Computed values

Measurements on KIO3 (P1) find an optical gap of 4.02 eV (single crystal, 298 K, optical absorption edge). HSE predicts that KIO3 in I23 has a calculated minimum direct band gap of 4.07 eV. r²SCAN predicts that KBaLaTi$_3$O$_9$ in Cm has a calculated minimum direct band gap of 2.62 eV. HSE gives Zn$_4$PTe$_2$I in I$\bar{4}$ a calculated minimum direct band gap of 2.48 eV. HSE predicts that half-Heusler ZrCoAs has a calculated minimum direct band gap of 2.64 eV.